Computed values

- Janus SnSSe [P3m1], +1% biaxial strain in the (0001) plane: DFT-HSE06 calculated E_g (direct) 1.796 eV
- cristobalite-type boron phosphate [I-4], +0.5% (001) biaxial strain: DFT (LDA) calculated E_g (direct) 8.013 eV